First-principles data

formula; symmetry; system; method; result
monoclinic Fe2Pt3Ni(001); P2/m, #10; film thickness 13.2 Å; RPBE; work function φ 4.95 eV
monoclinic In3GaSe4; Cm, #8; -; PBE+D3(BJ); average interlayer distance d 8.231 Å